{"compound": "triclinic Lu4Sc2RhO12", "space_group": "No. 1", "method": "r2SCAN", "electron band mass [mₑ]": 1.21}